Simulation summary

Crystal	Case	Functional	Remark	Result
oxygen vacancy in amorphous indium–gallium–zinc oxide (In:Ga:Zn atomic ratio 2:1:3)	162-atom cell, configuration 3	HSE06 + transition-state theory with r²SCAN prefactors	a learned potential made the glass; not checked against measurements; a lower path may be missing	activation energy of the defect diffusion coefficient, charge +2, 100–400 °C 1.40 eV; log10 of the pre-exponential factor of the diffusion coefficient in cm²/s, q = +2, from 100 to 400 °C -0.8
amorphous In-Ga-Zn oxide (In:Ga:Zn = 2:1:1)	O atom (bonded to 1 In, 1 Ga and 1 Zn; 3.04 Å from the defect) at an O vacancy holding two H (charge +2; as one H on metal and a hydroxyl; the missing O was bonded to 1 In, 1 Ga and 1 Zn; nearest metals Ga at 1.8 Å, Zn at 2.1 Å, In at 2.1 Å, Ga at 3.0 Å and Zn at 3.6 Å)	LAK on r²SCAN geometries	such values missed their lab check; a learned potential made the glass; includes a lasting rearrangement of the glass	¹⁷O quadrupole coupling constant (C_Q) 4.17 MHz
amorphous InGaZnO4 with a low mass density of 5.53 g cm⁻³	O atom (bonded to 3 In and 1 Ga; 3.31 Å from the defect) at an O vacancy holding one H (charge -1; as H on metal; the missing O was bonded to 3 In and 1 Ga; nearest metals Ga at 1.9 Å, In at 2.6 Å, In at 2.7 Å, In at 3.1 Å and Ga at 3.2 Å)	r²SCAN	such values missed their lab check; a learned potential made the glass; metals trap two of the electrons, and in HSE06 such forms are almost never as stable as charge +1; includes a lasting rearrangement of the glass	¹⁷O quadrupole coupling constant (C_Q) -2.11 MHz; EFG tensor asymmetry 0.68
H-terminated Si(100)-(2×1), one H per dimer atom	etch step (*Si)2(*SiH)SiF + HF(g) + H2O(g) → (*Si)2SiF2 + *SiH2 + H2O(g) (HF breaking the Si-Si dimer bond, with H2O as the proton's relay), 1.18 nm² slab cell	RPBE//r²SCAN+rVV10	not checked against measurements	coadsorption energy of the two molecules before reaction (negative = bound) -0.30 eV; reaction energy from the separated reactants to the separated products -0.97 eV; reaction energy with products still adsorbed, relative to the separated reactants -0.90 eV; reaction energy of the product desorption step -0.07 eV